Calculated properties

| Crystal | Symmetry | System | Method | Result | experiment |
|---|---|---|---|---|---|
| (100)-oriented Zr<sub>2</sub>Co<sub>2</sub>Au surface | #127 | 3.4 Å thick film | r²SCAN | total magnetic moment per atom 0.21 μB/atom | - |
| AgCuZnGeTe4 | I-4 | - | HSE | electronic density of states near the Fermi level (within about 0.4 eV) 0.040 states/eV per atom | - |
| Y<sub>2</sub>PdAu<sub>3</sub>Ga<sub>4</sub> | #115 | neutral Au on the Y site, pure-element reservoirs, 30-atom supercell | GGA-PBEsol | E<sub>f</sub> 3.36 eV | - |
| Hf<sub>2</sub>NiZnN | #129 | - | SevenNet-0 (machine-learned potential) | atomic volume 13.8 Å^3/atom | - |
| LiNbO3-type MgTiO<sub>3</sub> | - | - | HSE | strong-absorption edge at α = 10 × 10⁴ cm⁻¹ 5.325 eV; power reflection coefficient at 589 nm 12.15 %; optical constant n at 589 nm 2.070; 589 nm extinction coefficient 0.000; optical constant n at 193 nm 2.713; 193 nm extinction coefficient 1.388 | MgTiO3 (geikielite (hexagonal), R-3): refractive index 2.19 (mean index) |
| Sc5Si3 | P63/mcm | Zr substituting for Sc (8-fold site), 1 in 30 | r2SCAN+SOC | electronic density of states near the Fermi level (within about 0.4 eV) 0.619 states/eV per atom | - |
| Pd7GaAs2 | I4/mmm | (100) surface, 7.9 Å film | r²SCAN | avg. NN distance r<sub>NN</sub> 2.481 angstrom; slab thickness between the outermost nuclei 6.294 angstrom; minimum interatomic distance 2.432 angstrom | - |
| β-BiTaO<sub>4</sub> | - | Cr substitutional on Bi (site 1 of 2), substitution level 1/4 | r²SCAN | substitution energy E<sub>sub</sub> -1.34 eV | - |